First-principles data

HSE06 gives In replacing Si near the amorphous SiO2/amorphous InGaZnO4 interface (structural model 2) (0.3 Å into the amorphous SiO2 from interface 1, at a site bonded to 4 O) (remark: one site in one model; includes a wider rearrangement of the stack; involves a charge at which the stack's own anions bond to each other; not converged with the cell's size; this method missed its lab check; includes rebonding) a mass-weighted displacement ΔQ between charge states +1 and 0 of 14.2 amu^½ Å.
r2SCAN gives a Mg_Al-H_i pair in alpha-aluminum(III) oxide (net spin 1 μB at charge -1 and 0 μB at charge -2, in a metastable form at charge -1) (remark: one charge is never the lowest (negative U); the pair isn't bound at some charges) a mass-weighted displacement ΔQ between charge states -1 and -2 of 2.57 amu^½ Å and a max. atomic displacement, -1/-2 of 0.29 Å.
DD-r2SCAN gives Au_Mg in rock-salt magnesium monoxide (net spin 1 μB at charge 0 and 0 μB at charge -1) a mass-weighted displacement ΔQ between charge states 0 and -1 of 1.73 amu^½ Å and a max. atomic displacement, 0/-1 of 0.15 Å.
HSE06 predicts that an O vacancy near the interface between amorphous Al2O3 and bixbyite In2O3(001), Al2O3 on top (0.0 Å into the amorphous Al2O3 from interface 2, at a site bonded to 2 Al + 2 In) (remark: one site in one model; one charge is only metastable; the defect moves or rebonds away from this site; includes a wider rearrangement of the stack; not converged with the cell's size; a lower structure may be missing; this method missed its lab check; includes rebonding) has a mass-weighted displacement ΔQ between charge states +2 and 0 of 21.3 amu^½ Å.
HISS predicts that Hf on Ge's site in α-quartz GeO2 (P3121) (net spin 1 μB at charge +1 and 0 μB at charge 0) has a mass-weighted displacement ΔQ between charge states +1 and 0 of 3.47 amu^½ Å and a max. atomic displacement, +1/0 of 0.19 Å.
r2SCAN gives Al_i in wurtzite aluminium nitride (net spin 1 μB at charge 0 and 0 μB at charge -1, in a metastable form at charge -1) a mass-weighted displacement ΔQ between charge states 0 and -1 of 1.83 amu^½ Å and a max. atomic displacement, 0/-1 of 0.16 Å.
HISS gives C on O's site next to a vacancy of O in monoclinic HfO2 (P21/c) (on the O site with 4 Hf neighbours at a mean 2.20 Å and the O site with 4 Hf neighbours at a mean 2.20 Å, net spin 1 μB at charge -1 and 0 μB at charge -2, in a metastable form at charge -1) a mass-weighted displacement ΔQ between charge states -1 and -2 of 2.79 amu^½ Å and a max. atomic displacement, -1/-2 of 0.10 Å.
r2SCAN predicts that a Ca_Ga-P_N pair in wurtzite gallium mononitride (P6_3mc) (net spin 1 μB at charge 0 and 0 μB at charge -1) (remark: the pair isn't bound at some charges) has a mass-weighted displacement ΔQ between charge states 0 and -1 of 2.03 amu^½ Å and a max. atomic displacement, 0/-1 of 0.17 Å.